Simulation summary

Calculations on a neutral hydrogen vacancy (V_H) (2-fold site) in KH3Cu2Se2O10 (C2/m) (36 atoms/cell) with PBEsol0 (remark: doubtful) yield a calculated largest spacing between adjacent energy levels near the Fermi level of 2.819 eV and a total magnetization of the cell of 3 μ_B.
With LDA, we obtain for a (110)-oriented Y8FeGa2 surface (C2/m) (9.5-Å-thick slab) a density of states N(E) averaged over approximately EF ± 0.2 eV of 1.285 states/eV per atom.
With r2SCAN, we obtain for AgZnPS2O2 (C2) an E_f of -1.11 eV per atom.
Calculations on CdHgZnSe3 (P3m1) with rSCAN yield a calculated largest spacing between adjacent energy levels near the Fermi level of 0.291 eV and a calculated HOMO-LUMO gap of 0.291 eV.
Calculations on a (010)-oriented CaIrGaSn surface (Cmc21) (10.5-Å-thick slab) with SCAN+rVV10 yield a workfunction of 3.00 eV.
With PBEsol, we obtain for a (100)-oriented La2Sc2Sb2P surface (I4/mmm) (4.8-Å-thick slab) a workfunction of 3.04 eV.
With MS1, we obtain for a (110)-oriented RbK2P surface (Fm-3m) (16.8-Å-thick slab) (remark: doubtful: it includes the strain energy of another functional's geometry) a specific surface energy of 0.27 J/m^2.
With r2SCAN, we obtain for arsenic-site germanium (Ge_As) (next to 3 Ir and 6 Zr) in ZrIrAs (P31m) (1/9 substitution) an energy of substitution of -0.07 eV.
With LAK, we obtain for MgScNi4 (F-43m) a density of states N(E) averaged over approximately EF ± 0.4 eV of 0.767 states/eV per atom.
With r2SCAN, we obtain for a (010)-oriented GaAl4P4As surface (Cm) (7.8-Å-thick slab) a calculated energy gap of 1.66 eV.
With PBEsol, we obtain for fluorine-site chlorine (Cl_F) (site 5 of 5) in AgSeF5 (Cc) (1/20 substitution) (remark: doubtful: a label or description may not fit the structure that was computed) an average distance from the impurity site to its closest neighbour of 2.416 Å.
Calculations on a neutral copper antisite on the indium site (Cu_In) in Cu4InSb (F-43m) (24 atoms/cell) with r2SCAN yield an average outward displacement of the defect's nearest neighbors of -0.082 Å and a largest atomic shift in the host crystal of 0.333 Å.
With r2SCAN, we obtain for gallium-site iron (Fe_Ga) (site 2 of 2) in Sc3Ga2Al3N8 (P3m1) (1/6 substitution) a calculated largest spacing between adjacent energy levels near the Fermi level of 1.663 eV and a calculated HOMO-LUMO gap of 1.663 eV.
With PBEsol, we obtain for ZrNb2CN2 (P-3m1) a volume of 11.1 Å³ per atom.
With r2SCAN, we obtain for a neutral oxygen vacancy (V_O) (next to 2 Ru and 1 W) in RuWO5 (Pmma) (28 atoms/cell) an average outward displacement of the defect's nearest neighbors of -0.140 Å and a largest atomic shift in the host crystal of 0.386 Å.
With PET-OMat-S (machine-learned potential), we obtain for Au9Cu (P2/m) (remark: doubtful) an incompressibility of 136 GPa.
With LDA, we obtain for the (100) surface of PdGeBi (C2/m) (17.5 Å film) a workfunction of 4.35 eV.
Calculations on HfNb4C3 (P63/mmc) with mBEEF (remark: doubtful: it includes the strain energy of another functional's geometry) yield an E_f of -0.49 eV per atom.
Calculations on a (11-20)-oriented Mg2SeTe surface (R3m) (19.7-Å-thick slab) with HSE12 yield a calculated energy gap of 3.18 eV.
With HSE06, we obtain for gallium-site cadmium (Cd_Ga) (site 2 of 4) in In2Ga4P5As (P3m1) (1/16 substitution) (remark: doubtful: it includes the strain energy of another functional's geometry) an energy of substitution of 1.65 eV.
With HSEsol, we obtain for Sc2BiSbTe6 (Cm) a calculated minimum direct energy gap of 1.283 eV.
Calculations on carbon-site boron (B_C) (site 3 of 5) in Si6C5Ge (Pm) (1/10 substitution) with r2SCAN yield an energy of substitution of 0.37 eV.
Calculations on barium-site rubidium (Rb_Ba) in BaSb2P (C2/m) (1/8 substitution) with MS2 (remark: doubtful: it includes the strain energy of another functional's geometry) yield an energy of substitution of 1.91 eV.
With r2SCAN, we obtain for MgPt5Ga (P4/mmm) a density of states N(E) averaged over approximately EF ± 0.4 eV of 0.703 states/eV per atom.
Calculations on iridium-site cobalt (Co_Ir) (next to 4 Ir and 4 Ni) in La2Ir5Ni5 (Pmmm) (1/10 substitution) with HSE03 yield a density of states N(E) averaged over approximately EF ± 0.4 eV of 0.629 states/eV per atom.
Calculations on PtGaAl4 (I41/amd) with PBEsol yield a volume of 17.5 Å³ per atom.
With optPBE-vdW, we obtain for the (10-10) surface of Zn3S2Te (P63mc) (10.3 Å film) a calculated minimum direct energy gap of 0.354 eV.
Calculations on a neutral F vacancy (next to 2 Y) in NaLiY2F8 (Cmcm) (24-atom cell) with HSE06 yield a calculated largest spacing between adjacent energy levels near the Fermi level of 6.558 eV, a calculated HOMO-LUMO gap of 1.284 eV, a total magnetization of the cell of 1 μ_B and a maximum local spin moment of 0.068 μ_B.
Calculations on platinum-site tungsten (W_Pt) (site 3 of 3) in tetragonal Pt3Al (P4/mbm) (1/24 substitution) with r2SCAN (remark: doubtful: the cells may differ in a second way, such as a distortion that only some of them made, so their differences needn't come from the stated change) yield a density of states N(E) averaged over approximately EF ± 0.4 eV of 0.486 states/eV per atom.
Calculations on a (110)-oriented VTaNbC3 surface (I4mm) (4.4-Å-thick slab) with r2SCAN yield an avg. NN distance rNN of 2.079 Å, a distance between the top and bottom atomic planes of the slab of 2.232 Å and a shortest interatomic distance of 2.013 Å.
Calculations on Ta4Ga2N (Pbam) with PBEsol (remark: without LO-TO splitting) yield an ω_max(Γ) of 591 cm-1.
Calculations on a neutral magnesium antisite on the chlorine site (Mg_Cl) (next to 2 Mg and 1 Mn) in a sheet of Mg2MnCl6 (27 atoms/cell) with r2SCAN+rVV10 yield a total magnetization of the cell of 16 μ_B and a maximum local spin moment of 4.641 μ_B.